| formula | symmetry | functional | formation energy per atom [eV/atom] |
|---|---|---|---|
| CsCu2S2 | I4/mmm | r2SCAN meta-GGA | -0.70 |
| BaPtSi | P213 | r2SCAN meta-GGA | -1.08 |